Calculated properties

Crystal & System & Functional & Hirshfeld atomic charge q(Hf) in the product [e] & q(Si) at the reaction center of the product molecule (Hirshfeld) [e] \\
\hline
the gas-phase reaction Hf(CH3O)(MeCp)2(CH3) + SiH3OSiOSiH3 → Hf(Si(CH3)(OSiH3)2)(CH3O)(MeCp)2 & second reactant: a molecular model of a twofold Si, which is a silylene; surface modeled: silica & ωB97X-D3(BJ) & 0.46 & 0.30 \\